compound & symmetry & theory & HSE06 migration barrier of interstitial Cu along the lowest-energy path [eV] \\
\hline
scheelite-type praseodymium arsenate & - & HSE06 (on a learned potential's structures, which DFT didn't relax again where its forces were small, with any size correction from that potential's own relaxations, and in HSE06's lattice) & 1.295 \\
HfMoO$_4$ & C2/m & a search for hops corrected in HSE06 (with a learned potential, which alone relaxed some or all structures) & 0.259 \\